DFT results

- Ir<sub>5</sub>Rh<sub>3</sub> intermetallic [P4/mmm, no. 123]: GGA-PBEsol single-crystal elastic constant C33 570.4 GPa, single-crystal elastic constant C44 251.0 GPa, VRH Poisson's ratio 0.247
- CaPt4Ge2 [P42/mnm]: GGA-PBEsol single-crystal elastic constant C33 254.5 GPa, single-crystal elastic constant C44 49.06 GPa, VRH Poisson's ratio 0.372, polycrystalline longitudinal sound velocity 4.200 km s⁻¹, polycrystalline transverse sound velocity 1.896 km s⁻¹, Debye temperature Θ<sub>D</sub> from the average sound velocity 247.6 K
- Mg4Pt2GaSi [P-6m2]: GGA-PBEsol single-crystal elastic constant C33 163.2 GPa, single-crystal elastic constant C44 56.87 GPa, VRH Poisson's ratio 0.248, polycrystalline longitudinal sound velocity 5.099 km s⁻¹, polycrystalline transverse sound velocity 2.950 km s⁻¹, Debye temperature Θ<sub>D</sub> from the average sound velocity 378.1 K
- LaPt<sub>4</sub>Au<sub>8</sub> intermetallic [I4/mmm, no. 139]: HSE03 single-crystal elastic constant C33 175.2 GPa, single-crystal elastic constant C44 45.51 GPa, VRH Poisson's ratio 0.374
- ZrMo<sub>2</sub>Ga<sub>4</sub> intermetallic [I4/mmm, no. 139]: r²SCAN single-crystal elastic constant C33 321.7 GPa, single-crystal elastic constant C44 47.85 GPa, VRH Poisson's ratio 0.295, polycrystalline longitudinal sound velocity 5.673 km s⁻¹, polycrystalline transverse sound velocity 3.058 km s⁻¹, Debye temperature Θ<sub>D</sub> from the average sound velocity 402.7 K
- Nb<sub>8</sub>Ir intermetallic [I4/mmm, no. 139]: GGA-PBEsol single-crystal elastic constant C33 300.0 GPa, single-crystal elastic constant C44 53.52 GPa, VRH Poisson's ratio 0.357, polycrystalline longitudinal sound velocity 5.374 km s⁻¹, polycrystalline transverse sound velocity 2.534 km s⁻¹, Debye temperature Θ<sub>D</sub> from the average sound velocity 330.0 K
- Nb<sub>3</sub>TiCN<sub>3</sub> [R3m, no. 160]: GGA-PBEsol single-crystal elastic constant C33 492.9 GPa, single-crystal elastic constant C44 208.6 GPa, VRH Poisson's ratio 0.263, polycrystalline longitudinal sound velocity 8.408 km s⁻¹, polycrystalline transverse sound velocity 4.768 km s⁻¹, Debye temperature Θ<sub>D</sub> from the average sound velocity 723.8 K
- TiCu2Ge [P4/mmm]: HISS single-crystal elastic constant C33 166.4 GPa, single-crystal elastic constant C44 68.34 GPa, VRH Poisson's ratio 0.302